Calculated properties

Compound & System & Functional & Remark & Result \\
\hline
oxygen vacancy (V_O) in amorphous indium gallium oxide with In:Ga = 2:1 & 180-atom sample no. 5 & r2SCAN meta-GGA & a learned potential made the glass; not checked against measurements & average site energy over all O sites, referenced to the lowest-energy configuration found, q = +2, local relaxation only 1.66 eV; SD of the energy distribution over all O sites, charge +2, each site only locally relaxed 0.80 eV \\
H interstitial in an amorphous In-W mixed oxide (In:W = 14:1 by moles of metal) & 156-atom sample no. 1 & r2SCAN meta-GGA & a learned potential made the glass; not checked against measurements & average energy across every O site relative to the most stable form found, +1 charge state 0.96 eV; standard deviation of the energy over all O sites, charge +1 0.41 eV \\
a-In-Ga-Zn-O (In:Ga:Zn = 5:1:3) containing an H_i defect & 168-atom sample no. 4 & r2SCAN meta-GGA & a learned potential made the glass; not checked against measurements & average energy across every O site relative to the most stable form found, +1 charge state 0.90 eV; standard deviation of the energy over all O sites, charge +1 0.36 eV \\
an O vacancy in amorphous Ga-Zn oxide (Ga:Zn = 1:2) & 156-atom sample no. 3 & r2SCAN meta-GGA & a learned potential made the glass; not checked against measurements & average site energy over all O sites, referenced to the lowest-energy configuration found, q = +2, local relaxation only 1.56 eV; SD of the energy distribution over all O sites, charge +2, each site only locally relaxed 0.82 eV \\